[harmonic transition-state theory on optB88-vdW//rev-vdW-DF2] step NH3* + F* → NH2* + HF* on Mo(110) with a preadsorbed F coverage of 7.1 nm⁻², periodic surface cell of 1.12 square nanometres (remark: the same calculation in rev-vdW-DF2 missed its lab check on clean surfaces' barriers; the layer rearranges into a higher form than its reference, and a lower one may exist; an adsorbed state may be short-lived): log10 of the backward rate constant in s⁻¹ (300 °C, per site at unit coverages) = 12.4
[r2SCAN-D4/SMD//B3LYP-D4] Ta–O bond cleavage in TaO(OH)2-OTaO(OH)2 (a cluster model of Ta2O5) by HF in aqueous solution, 3 extra explicit H2O, [etchant] = 1 M, incoming ligand coordinates to the metal first (remark: this method missed its lab check; includes the metal's uptake of water; the metal may hold too few waters; forms with a further bridge, which can be much lower, were left out): Gibbs energy of the reactant complex relative to the separated reactants (25 °C) = -46.3 kJ/mol, Gibbs energy of the first transition state relative to the separated reactants (Ta-F forms, 25 °C) = -27.4 kJ/mol, Gibbs energy of the first intermediate relative to the separated reactants (with the bond whole and a new group other than water on the metal, 25 °C) = -127.3 kJ/mol, Gibbs energy of the second transition state relative to the separated reactants (2 H transfers, 25 °C) = -62.4 kJ/mol, Gibbs energy of the second intermediate relative to the separated reactants (with the bond whole and a new group other than water on the metal, 25 °C) = -98.7 kJ/mol, Gibbs energy of the third transition state relative to the separated reactants (Ta-O breaks, 25 °C) = -35.0 kJ/mol
[RPBE at r2SCAN's lattice] α-quartz SiO2 in P3221, C_O-K_i associate, defect charge +2, C1 point symmetry: bond length C-O (at the defect) = 1.515 Å
[ωB97M-V/SMD//B3LYP-D4] the aqueous cleavage of the Si-N bond of Si(NHSiH3)2F-NHSiH3 (a cluster model of silicon nitride) by OH⁻ with N(CH3)4⁺, 3 further explicit waters, etchant at 1 mol/L, its parts already together, associative path (remark: this method missed its lab check): Gibbs energy of the reactant complex relative to the separated reactants (25 °C) = 19.0 kJ/mol, Gibbs energy of the first transition state relative to the separated reactants (Si-O forms, 25 °C) = 34.9 kJ/mol, Gibbs energy of the first intermediate relative to the separated reactants (adduct, 25 °C) = -22.4 kJ/mol, Gibbs energy of the second intermediate relative to the separated reactants (adduct, 25 °C) = 12.4 kJ/mol, Gibbs energy of the third transition state relative to the separated reactants (Si-N breaks and H transfer, 25 °C) = 15.6 kJ/mol, Gibbs energy of the product complex relative to the separated reactants (25 °C) = -37.7 kJ/mol
[r2SCAN+rVV10//rev-vdW-DF2] SiH2N(CH3)2* ⟶ SiHN(CH3)2* + H* at the Si-terminated (011) facet of PtSi (lattice constants b < a < c) (remark: the same calculation in rev-vdW-DF2 missed its lab check): activation barrier from the adsorbed reactant = 1.01 eV
[PBEsol ΔSCF on HSE06 geometries] Si4O5N2 film on the Si(001) substrate, N atom (bonded to 1 H at 1.03 Å and 3 Si at 1.80 to 1.83 Å; bonded to the added H; 1.9 Å into the amorphous Si4O5N2 from the interface) at interstitial H (charge +1; 1.7 Å into the amorphous Si4O5N2 from the interface) in a stack (remark: atoms' shifts narrowly missed their lab check; one small model of the interface): core-level N 1s binding-energy shift (relative to the same atom without the defect) = 2.68 eV, initial-state part of the N 1s shift (relative to the same atom without the defect) = 2.52 eV, final-state (screening) part of the N 1s shift (relative to the same atom without the defect) = 0.16 eV
[ωB97M-V//ωB97X-D3(BJ)] gaseous SeMe2, name: dimethylselenium: Se 4p share of the orbital emptied by vertical ionization = 92 %, H 1s share of the orbital emptied by vertical ionization = 7 %, root-mean-square radius of the orbital emptied by vertical ionization = 1.5 Å
[DD-RSH-CAM] tetragonal BaTiO3 in P4mm, As_Ti center (remark: the perfect host is probably unstable at 0 K; this method missed its lab check): highest stable charge = 1 e, lowest stable charge = -1 e